Simulation summary

When FeMn<sub>4</sub>CoPt<sub>4</sub> (Amm2) is calculated with DFT-r2SCAN (remark: doubtful), the energy of mixing ΔE<sub>mix</sub> (reference states: FeCo<sub>5</sub>Pt<sub>4</sub> and FeMn<sub>5</sub>Pt<sub>4</sub>, both in space group Amm2) is -31.52 meV per atom.